formula & symmetry & system & functional & result \\
\hline
CdHgZn2S4 & I-4 & - & r2SCAN+D3(BJ) & hole mass (harmonic mean over directions) 0.390 m_e \\
InCu$_{2}$Rh & #123 & - & HSE & volume 14.4 Å³ per atom \\
CaInGeH & P3m1 & - & TASK & computed smallest direct gap 1.732 eV \\
Zr6Se3S & Amm2 & - & HSE06+D3(BJ) & computed band gap 0.00 eV \\
Mo$_{4}$Si$_{2}$CN & #164 & - & GGA-PBEsol & lowest optical phonon at the zone centre (negative if imaginary) 77.58 cm⁻¹ \\
Zn$_{2}$Cd$_{2}$CaTe$_{5}$ & #44 & - & r²SCAN & computed smallest direct gap 1.524 eV \\
KAg2YCl6 & R-3 & on the lattice of KAg2BiCl6 & r2SCAN0 & computed smallest direct gap 5.843 eV \\
V$_{4}$C & #141 & - & AM05 & density of states within about 0.2 eV of the Fermi level 0.666 states/eV per atom \\